{"formula": "δ-hafnium nitride", "case": "(001) face, 9.1 Å film", "xc": "DFT-PBE", "mean nearest-neighbour distance [Å]": 2.210, "z_max − z_min of the slab's atomic positions [Å]": 6.938, "minimum distance between any two atoms [Å]": 2.143}
{"formula": "δ′-niobium nitride", "case": "(101̄0) face, 10.2 Å film", "xc": "DFT (LDA)", "mean nearest-neighbour distance [Å]": 2.139, "z_max − z_min of the slab's atomic positions [Å]": 8.971, "minimum distance between any two atoms [Å]": 2.105}
{"formula": "InTaS₂", "sg": "P6̄m2", "case": "(112̄0) face, 6.6 Å film", "xc": "DFT-PBEsol", "mean nearest-neighbour distance [Å]": 2.498, "z_max − z_min of the slab's atomic positions [Å]": 5.037, "minimum distance between any two atoms [Å]": 2.344}
{"formula": "ZnCdO₂", "case": "film, in (112̄0) orientation,, about 8 Å thick (on the ordered crystal's own axes), with Mg for the outermost Cd", "xc": "DFT-PBEsol", "mean nearest-neighbour distance [Å]": 1.962, "height difference Δz between the highest and lowest atoms [Å]": 6.895, "nearest-neighbour separation between a substitutional atom and the host film [Å]": 1.892}